Simulation summary

DFT-r2SCAN run on GaTiGe (Cmcm) finished: permittivity at 633 nm (ε1) = 9.9, permittivity at 633 nm (ε2) = 23
DFT-r2SCAN run on LaMg4 (I4/m) finished: permittivity at 633 nm (ε1) = -14, permittivity at 633 nm (ε2) = 25
DFT-r2SCAN run on Y2CuZn2 (Immm) finished: permittivity at 633 nm (ε1) = -11, permittivity at 633 nm (ε2) = 16
DFT-r2SCAN run on Ni2YP2 (I4/mmm) finished: permittivity at 633 nm (ε1) = 2.5, permittivity at 633 nm (ε2) = 13